{"compound": "monoclinic UTi2O6", "space_group": "C2/m, #12", "method": "DFT (PBEsol)", "separation of the closest pair of atoms [Å]": 1.880}
{"compound": "monoclinic Gd2SCl4", "space_group": "C2/c, #15", "system": "(001) facet, 6.8 Å thick film", "method": "DFT (PBEsol)", "EA [eV]": 4.0}
{"compound": "tetragonal Fe3Co4Pt", "space_group": "I4/mmm, #139", "system": "neutral antisite iron on the platinum sublattice, 32-atom supercell, referenced to the pure elements", "method": "HSE06 hybrid DFT", "remark": "doubtful: it includes the strain energy of another functional's geometry", "defect formation enthalpy ΔH_f [eV]": -0.6}
{"compound": "monoclinic HfZr2Ti3N6", "space_group": "P2/m, #10", "system": "neutral titanium vacancy defect (site 2 of 2), 24-atom supercell, referenced to the pure elements", "method": "DFT (PBEsol)", "defect formation enthalpy ΔH_f [eV]": 2.8}
{"compound": "Pb3SnSe4", "space_group": "Cmmm", "method": "optPBE-vdW", "E_form [eV per atom]": -0.6}
{"compound": "rhombohedral ordered In0.25Al0.75P0.5As0.5", "space_group": "R3m, #160", "system": "(11-20) facet, 6.0 Å thick film", "method": "HSE06 hybrid DFT", "surface energy per unit area [J m-2]": 0.8}
{"compound": "tetragonal Rb2CaAgF6", "space_group": "P4/mmm, #123", "system": "neutral fluorine vacancy defect (next to 2 Ca), 30-atom supercell, referenced to the pure elements", "method": "PET-MAD-S 1.6 (machine-learned potential)", "defect formation enthalpy ΔH_f [eV]": 3.0}
{"compound": "tetragonal Hf2TiCrN4", "space_group": "I-4m2, #119", "system": "iron replacing chromium, substituted fraction x = 1/4", "method": "r²SCAN+rVV10", "average DOS within approximately ±0.4 eV of the Fermi level [states/eV per atom]": 0.359, "spin polarization near the Fermi level [%]": 8.86, "maximum spin magnetic moment on a single atom [μ_B]": 3.220}